DFT results

Compound	Symmetry	Method	Result
Ti2Ru2Au2Al	I4/mmm	r2SCAN meta-GGA	density 11.26 g/cm³; energy above competing phases 13 meV/atom; cohesive energy 5.30 eV/atom; states at Fermi level 0.32 per eV per atom
Ni3Cu2Be4Bi	P4/nmm	r2SCAN meta-GGA	magnetic moment 0.02 μB per atom